Calculated properties

Task: estimate the LAK result for Zr$_2$Ge (zirconium germanide) [I4/mcm, #140].
Answer: density of electronic states g(E) within roughly 0.2 eV on either side of the Fermi level 0.414 states/eV per atom

Task: estimate the mTASK result for Fe$_2$CoPtNi$_2$ intermetallic [P4mm, #99] (-2.4% biaxial strain in the (110) plane).
Answer: density of electronic states g(E) within roughly 0.2 eV on either side of the Fermi level 0.748 states/eV per atom, spin polarization ratio near the Fermi energy -65.79 % and largest local spin magnetic moment μ$_{spin}$ 3.215 Bohr magnetons